Calculated properties

r2SCAN meta-GGA gives aluminium nitride in P63mc, hexagonal (wurtzite structure, in tension along [10-11], other stresses relaxed) an ε_trans (⊥ load, ⊥ [-12-10]) at ε_axial = +1% of -0.3 %, an ε_trans (⊥ load, ⊥ [-12-10]) at ε_axial = +2.5% of -0.7 %, an ε_trans (⊥ load, ⊥ [-12-10]) at ε_axial = +5% of -1.3 %, an ε_trans (⊥ load, ⊥ [-12-10]) at ε_axial = +7.5% of -2.1 %, an ε_trans (⊥ load, ⊥ [-12-10]) at ε_axial = +10% of -2.8 % and an ε_trans (⊥ load, ⊥ [-12-10]) at ε_axial = +12.5% of -3.6 %.
r2SCAN meta-GGA predicts that an ordered alloy with Zn on 1 of 16 Si sites in Si in Fd-3m (neutral Si15Zn cell of symmetry F-43m, in tension along [111], other stresses relaxed) has a transverse strain along [1-10] at 15% tensile strain of -2.6 %, a transverse strain along [1-10] at 17.5% tensile strain of -2.7 %, a transverse strain along [1-10] at 20% tensile strain of -2.9 % and a transverse strain along [1-10] at 22.5% tensile strain of -3.0 %.
r2SCAN meta-GGA predicts that C in Fd-3m (in tension along [110], other stresses relaxed) has an ε_trans (⊥ load, ⊥ [001]) at ε_axial = +15% of -0.3 % and an ε_trans (⊥ load, ⊥ [001]) at ε_axial = +17.5% of -0.4 %.
r2SCAN meta-GGA predicts that Rh in Fm-3m (under a constant hydrostatic pressure of 4 GPa, in tension along [100], other stresses relaxed, stress and strain counted from the hydrostatic state) (remark: run without spin, though a magnetic state lies lower at the highest stress) has a transverse strain along [010] at 1% tensile strain of -0.3 %, a transverse strain along [010] at 2.5% tensile strain of -0.7 %, a transverse strain along [010] at 5% tensile strain of -1.4 %, a transverse strain along [010] at 7.5% tensile strain of -2.0 % and a transverse strain along [010] at 10% tensile strain of -2.5 %.
r2SCAN meta-GGA gives gallium(III) arsenide in F-43m, cubic (under a constant hydrostatic tension of 2 GPa, in tension along [100], other stresses relaxed, stress and strain counted from the hydrostatic state) an ε_trans (⊥ load, ⊥ [010]) at ε_axial = +30% of -4.0 %, an ε_trans (⊥ load, ⊥ [010]) at ε_axial = +32.5% of -4.2 %, an ε_trans (⊥ load, ⊥ [010]) at ε_axial = +35% of -4.6 % and an ε_trans (⊥ load, ⊥ [010]) at ε_axial = +37.5% of -5.5 %.
r2SCAN meta-GGA predicts that moly disilicide in I4/mmm, tetragonal (C11b structure, under a constant hydrostatic pressure of 8 GPa, in tension along [100], other stresses relaxed, stress and strain counted from the hydrostatic state) has an ε_trans (⊥ load, ⊥ [010]) at ε_axial = +1% of -0.1 %, an ε_trans (⊥ load, ⊥ [010]) at ε_axial = +2.5% of -0.3 %, an ε_trans (⊥ load, ⊥ [010]) at ε_axial = +5% of -0.6 %, an ε_trans (⊥ load, ⊥ [010]) at ε_axial = +7.5% of -0.9 %, an ε_trans (⊥ load, ⊥ [010]) at ε_axial = +10% of -1.3 % and an ε_trans (⊥ load, ⊥ [010]) at ε_axial = +12.5% of -1.5 %.
r2SCAN meta-GGA predicts that Ir in Fm-3m (under a constant hydrostatic tension of 2 GPa, in tension along [100], other stresses relaxed, stress and strain counted from the hydrostatic state) (remark: past the first instability in r2SCAN) has a transverse strain along [010] at 12.5% tensile strain of -2.8 %, a transverse strain along [010] at 15% tensile strain of -3.2 %, a transverse strain along [010] at 17.5% tensile strain of -3.8 %, a transverse strain along [010] at 20% tensile strain of -4.2 %, a transverse strain along [010] at 22.5% tensile strain of -4.7 % and a transverse strain along [010] at 25% tensile strain of -5.1 %.